B2 CoFe [Pm-3m] | PBEsol | net spin moment 2.2 μB/atom; vs expt.: saturation moment per atom 2.5 μB (0 K)
B20 manganese monosilicide [P2$_{1}$3, no. 198] | PBE | net spin moment 0.5 μB/atom; vs expt.: saturation moment per atom 0.2 μB (B20, spontaneous moment per Mn; helimagnetic in zero field)